{"formula": "hexagonal Ru₃LaSiSb", "sg": "No. 187", "case": "(112̄0) surface plane, 8.6 Å film", "xc": "DFT (PBE)", "E_vac − E_F [eV]": 4.02}
{"formula": "rhombohedral ZnSiCS", "sg": "No. 160", "case": "two-dimensional crystal, 1 layer", "xc": "PBE+D3(BJ)", "remark": "doubtful", "E_vac − E_F [eV]": 3.95}